Simulation summary

| Compound | Symmetry | System | Theory | Remark | Result |
|---|---|---|---|---|---|
| CuCrO2 | No. 63 | neutral O vacancy, 32-atom host supercell | DFT (PBEsol) | - | net spin moment of the cell 0.000 μB; largest spin moment on one atom 2.394 μB |
| In2Al2AsSb3 | Pm | neutral In vacancy (next to 4 Sb), 32-atom cell | r2SCAN meta-GGA | - | net spin moment of the cell 1 μB; largest spin moment on one atom 0.229 μB |
| orthorhombic ZnSiN2 | - | Fe incorporated on the Si sublattice, 1 out of 8 | r²SCAN+rVV10 | - | net spin moment of the cell 4 μB; largest spin moment on one atom 3.120 μB |
| ordered Ba0.25Sr0.5Ca0.25Te | No. 10 | Sb incorporated on the Te sublattice (next to 1 Ba, 2 Ca and 3 Sr), 1 out of 16 | DD-r²SCANH | - | net spin moment of the cell 1 μB; largest spin moment on one atom 0.474 μB |
| HfGeO4 | I41/a | Ir substituting for Ge, 25% Ir | DFT-LDA | - | net spin moment of the cell 1 μB; largest spin moment on one atom 0.604 μB |
| ilmenite-type CuVO3 | R-3 | Sb substituting for Cu, 1 in 8 | MS0 | - | net spin moment of the cell 2 μB; largest spin moment on one atom 1.251 μB |
| UNCl | No. 129 | S incorporated on the N sublattice, 1 out of 8 | DFT (PBEsol) | - | net spin moment of the cell 16.99 μB; largest spin moment on one atom 1.691 μB |
| Ba2MgMoO6 | No. 225 | Cl incorporated on the O sublattice, 1 out of 24 | DFT (PBEsol) | doubtful | net spin moment of the cell 0.319 μB; largest spin moment on one atom 0.084 μB |
| BaYF5 | No. 123 | Gd incorporated on the Y sublattice, 1 out of 4 | PBEsol+SOC | - | net spin moment of the cell 6.955 μB; largest spin moment on one atom 6.752 μB; largest orbital moment on one atom, in size 0.014 μB |
| monoclinic ZnWO4 | - | Ga incorporated on the W sublattice, 25% Ga-doped | r2SCAN meta-GGA | - | net spin moment of the cell 3 μB; largest spin moment on one atom 0.835 μB |
| Mg2FeTaO6 | R3 | Mn substituting for Fe, 1 in 4 | SOGGA | not the ground state | net spin moment of the cell 18.94 μB; largest spin moment on one atom 3.961 μB |
| Ni3Sn-type Ni3In | - | Pt incorporated on the Ni sublattice, 1 out of 18 | vdW-DF-C09 | doubtful | net spin moment of the cell 2.684 μB |
| portlandite CaH2O2 | - | neutral H vacancy, 45-atom host supercell | r2SCAN meta-GGA | - | net spin moment of the cell 1 μB; largest spin moment on one atom 0.887 μB |
| C40 CrSi2 | P6222 | Au substituting for Cr, 1 in 9 | PBEsol+SOC | - | net spin moment of the cell 0.995 μB; largest spin moment on one atom 0.366 μB; largest orbital moment on one atom, in size 0.003 μB |
| CsCeCdSe3 | No. 63 | Ba incorporated on the Cs sublattice, 1 out of 6 | HSE06 hybrid DFT | doubtful: the k-mesh, or the interpolation on it, may be too coarse | net spin moment of the cell 5 μB; largest spin moment on one atom 0.989 μB |
| Ge2Si5 | I-4m2 | neutral Ge vacancy (site 1 of 2), 70-atom cell | HSE06 hybrid DFT | - | net spin moment of the cell 0.000 μB; largest spin moment on one atom 0.000 μB |